{"compound": "UTaTe8", "space_group": "P4/mcc", "method": "r²SCAN", "remark": "the magnetic order is undecided", "highest magnetic moment on any atom [μ_B]": 2.27, "magnetisation μ0M [T]": 0.00, "magnitude of the spin polarisation P at the Fermi energy [%]": 0.0, "lowest energy among non-FM spin configurations, referenced to FM [meV per magnetic atom]": -4}
{"compound": "BaNiOsO6", "space_group": "P312", "method": "r²SCAN+U", "highest magnetic moment on any atom [μ_B]": 1.64, "magnetisation μ0M [T]": 0.00, "lowest energy among non-FM spin configurations, referenced to FM [meV per magnetic atom]": 0.0}
{"compound": "AlMoO3", "space_group": "R32", "method": "r²SCAN+U", "highest magnetic moment on any atom [μ_B]": 1.59, "magnetisation μ0M [T]": 0.00, "lowest energy among non-FM spin configurations, referenced to FM [meV per magnetic atom]": -413}
{"compound": "Ba2Cu2NiS4", "space_group": "Fddd", "method": "r²SCAN+rVV10", "remark": "the magnetic order is undecided", "highest magnetic moment on any atom [μ_B]": 0.64, "magnetisation μ0M [T]": 0.07, "magnitude of the spin polarisation P at the Fermi energy [%]": 20, "lowest energy among non-FM spin configurations, referenced to FM [meV per magnetic atom]": 1}
{"compound": "K2Be2MnS4", "space_group": "C2/c", "method": "r²SCAN", "highest magnetic moment on any atom [μ_B]": 3.91, "magnetisation μ0M [T]": 0.00, "lowest energy among non-FM spin configurations, referenced to FM [meV per magnetic atom]": -324}
{"compound": "La2MnAlO6", "space_group": "I4/m", "method": "GGA-PBE", "highest magnetic moment on any atom [μ_B]": 3.10, "magnetisation μ0M [T]": 0.00, "lowest energy among non-FM spin configurations, referenced to FM [meV per magnetic atom]": -1}
{"compound": "Cs2NiO2", "space_group": "I4/mmm", "method": "r²SCAN", "highest magnetic moment on any atom [μ_B]": 1.27, "magnetisation μ0M [T]": 0.00, "lowest energy among non-FM spin configurations, referenced to FM [meV per magnetic atom]": -5}
{"compound": "Na2TlGdO4", "space_group": "Fmmm", "method": "r²SCAN", "highest magnetic moment on any atom [μ_B]": 6.83, "magnetisation μ0M [T]": 0.00, "lowest energy among non-FM spin configurations, referenced to FM [meV per magnetic atom]": -2}
{"compound": "CuFeCl4", "space_group": "C2/c", "method": "r²SCAN+U", "highest magnetic moment on any atom [μ_B]": 3.63, "magnetisation μ0M [T]": 0.45, "lowest energy among non-FM spin configurations, referenced to FM [meV per magnetic atom]": 4}
{"compound": "CsAgFeF6", "space_group": "C2/c", "method": "r²SCAN", "highest magnetic moment on any atom [μ_B]": 3.91, "magnetisation μ0M [T]": 0.00, "lowest energy among non-FM spin configurations, referenced to FM [meV per magnetic atom]": -102}
{"compound": "NbVF6", "space_group": "P63/mmc", "method": "r²SCAN+U", "highest magnetic moment on any atom [μ_B]": 2.23, "magnetisation μ0M [T]": 0.00, "lowest energy among non-FM spin configurations, referenced to FM [meV per magnetic atom]": -16}
{"compound": "SrFe2Si2O8", "space_group": "P1", "method": "r²SCAN+U", "highest magnetic moment on any atom [μ_B]": 3.88, "magnetisation μ0M [T]": 0.00, "lowest energy among non-FM spin configurations, referenced to FM [meV per magnetic atom]": -40.6}
{"compound": "CsCrF5", "space_group": "Immm", "method": "r²SCAN+U", "highest magnetic moment on any atom [μ_B]": 1.60, "magnetisation μ0M [T]": 0.00, "lowest energy among non-FM spin configurations, referenced to FM [meV per magnetic atom]": -7}
{"compound": "ThNi4Pt", "space_group": "Cmmm", "method": "r²SCAN", "highest magnetic moment on any atom [μ_B]": 0.48, "magnetisation μ0M [T]": 0.18, "magnitude of the spin polarisation P at the Fermi energy [%]": 49, "lowest energy among non-FM spin configurations, referenced to FM [meV per magnetic atom]": 16}
{"compound": "Mn2Pt5O12", "space_group": "P-1", "method": "r²SCAN+U+rVV10", "highest magnetic moment on any atom [μ_B]": 4.00, "magnetisation μ0M [T]": 0.00, "lowest energy among non-FM spin configurations, referenced to FM [meV per magnetic atom]": -9}
{"compound": "Li15Sn2Si", "space_group": "P6/mmm", "method": "r²SCAN", "highest magnetic moment on any atom [μ_B]": 0.11, "magnetisation μ0M [T]": 0.10, "magnitude of the spin polarisation P at the Fermi energy [%]": 6, "lowest energy among non-FM spin configurations, referenced to FM [meV per magnetic atom]": 11}
{"compound": "Ba12Cr10O25(BO3)2", "space_group": "R3", "method": "r²SCAN+U", "remark": "the magnetic order is undecided", "highest magnetic moment on any atom [μ_B]": 2.39, "magnetisation μ0M [T]": 0.00, "lowest energy among non-FM spin configurations, referenced to FM [meV per magnetic atom]": -93}
{"compound": "Mg8Zr2As3Se7", "space_group": "P-6m2", "method": "LDA", "remark": "the magnetic order is undecided", "highest magnetic moment on any atom [μ_B]": 0.05, "magnetisation μ0M [T]": 0.01, "magnitude of the spin polarisation P at the Fermi energy [%]": 16, "lowest energy among non-FM spin configurations, referenced to FM [meV per magnetic atom]": 1}
{"compound": "LiNi2AlO4", "space_group": "Cmmm", "method": "r²SCAN", "highest magnetic moment on any atom [μ_B]": 1.56, "magnetisation μ0M [T]": 0.00, "lowest energy among non-FM spin configurations, referenced to FM [meV per magnetic atom]": -189}
{"compound": "NiMoO(PO4)", "space_group": "C2/c", "method": "r²SCAN+U", "highest magnetic moment on any atom [μ_B]": 1.73, "magnetisation μ0M [T]": 0.00, "lowest energy among non-FM spin configurations, referenced to FM [meV per magnetic atom]": -31}
{"compound": "K6RuAs4", "space_group": "P6_3mc", "method": "r²SCAN", "highest magnetic moment on any atom [μ_B]": 0.90, "magnetisation μ0M [T]": 0.00, "lowest energy among non-FM spin configurations, referenced to FM [meV per magnetic atom]": -8.6}
{"compound": "K2Sr2Ir2O9", "space_group": "P-3m1", "method": "r²SCAN", "highest magnetic moment on any atom [μ_B]": 0.96, "magnetisation μ0M [T]": 0.00, "lowest energy among non-FM spin configurations, referenced to FM [meV per magnetic atom]": -147.7}
{"compound": "ordered CaMnSb0.5As1.5", "space_group": "Imm2", "method": "r²SCAN+rVV10", "highest magnetic moment on any atom [μ_B]": 3.85, "magnetisation μ0M [T]": 0.00, "lowest energy among non-FM spin configurations, referenced to FM [meV per magnetic atom]": -456}
{"compound": "LiMn2CrO4", "space_group": "Imma", "method": "r²SCAN+U", "highest magnetic moment on any atom [μ_B]": 4.16, "magnetisation μ0M [T]": 0.45, "lowest energy among non-FM spin configurations, referenced to FM [meV per magnetic atom]": -63}